Crystal & Symmetry & System & Method & Remark & Effective mass of electrons [mₑ] \\
\hline
LaBa$_{2}$SbO$_{6}$ & R$\bar{3}$ & +2% biaxial strain parallel to (0001), zero out-of-plane strain & DFT-r2SCAN & doubtful & 0.52 \\